Compound  Space group  Theory  Remark  Formation energy per atom [eV per atom]
Ag2HgGaF6  C2/m  LDA  doubtful: it includes the strain energy of another functional's geometry  -1.7